First-principles data

- orthorhombic rubidium iron gallium selenide Rb₂FeGaSe₄ (space group Fddd): r2SCAN+rVV10 main component V_zz of the EFG tensor at Rb 2.79 ×10²¹ V/m², EFG asymmetry (Rb) 0.13, unsigned quadrupole coupling constant (QCC) of Rb 9.00 MHz, highest nuclear quadrupole resonance frequency of rubidium 4.51 MHz, main component V_zz of the EFG tensor at Fe -0.86 ×10²¹ V/m², EFG asymmetry (Fe) 0.90
- orthorhombic Tl₂MnF₅·H₂O (space group Cmcm): r2SCAN+U+rVV10 separation of the two highest valence bands in the VBM spin channel 0.09 eV
- tetragonal O1 Pm1 Sb1 Zn1 (space group P4/nmm), 121Sb Mössbauer spectrum: r²SCAN Sb isomer shift δ (vs. InSb) 0.85 mm/s, Sb quadrupole interaction eQV_zz -2.16 mm/s, main component V_zz of the EFG tensor at Sb 4.92 ×10²¹ V/m², EFG asymmetry (Sb) 0.00
- tetragonal nickel zinc germanide Ni₄Zn₃Ge (space group I4/mmm): r²SCAN bulk modulus B 171 GPa
- V6AuGe (space group Pm-3): r²SCAN volume dependence of the magnetic moment, ∂ln m/∂ln V 3.69, bulk modulus −V(∂P/∂V) 147 GPa
- monoclinic Ac1 Sb1 Te4 Tl2 (space group P2/m): r2SCAN+rVV10 ΔH_f -0.75 eV/atom
- Fe4Ni15Si (space group P4/mmm): r²SCAN magnetization M 1.11 μB/atom
- rhombohedral H1 K1 N1 O2 P1 (space group R-3): r²SCAN N 2p orbital occupancy per atom 4.4, DOS-weighted average of E − E_VBM over occupied N 2p states -3.92 eV, H 1s orbital occupancy per atom 0.4, DOS-weighted average of E − E_VBM over occupied H 1s states -6.54 eV
- monoclinic Sc-In compound Sc₃In₇ (space group C2/m): r²SCAN atomic volume 22.7 Å3/atom
- tetragonal lanthanum magnesium silicide LaMg₂Si₂ (space group I4/mmm): r²SCAN atomic volume 21.6 Å3/atom
- orthorhombic palladium boride Pd₂B (space group Pnnm): r²SCAN ε_1 at 633 nm 5.4, imaginary part of the relative permittivity at 633 nm 11
- MnRh2IrO8 (space group Cmmm): r2SCAN+U intensity reflection coefficient at 450 nm 30 %, intensity reflection coefficient at 550 nm 27 %, intensity reflection coefficient at 633 nm 30 %, intensity reflection coefficient at 650 nm 30 %
- NiCu (space group I41/amd): r²SCAN color coordinate L* 84, CIELAB a* 2, CIE 1976 b* coordinate 3, chroma C* 4
- orthorhombic As2 Sc3 Se1 (space group Immm): r²SCAN average Sc Bader charge 1.66 e, average As Bader charge -1.77 e, average Se Bader charge -1.43 e
- orthorhombic Sr-Au-In-Ga compound SrAuInGa₂ (space group Imm2): r²SCAN ρ × λ (worst axis) 16.4 ×10⁻¹⁶ Ω m²
- rhombohedral Mg2 S1 Se1 (space group R-3m): r²SCAN ratio of bulk modulus to shear modulus 1.42, longitudinal sound velocity v_L 6.36 km/s, transverse elastic wave velocity v_t 3.83 km/s, mean acoustic wave velocity 4.24 km/s, T_Debye 473 K, glass limit of κ_lat 1.1 W/(m·K)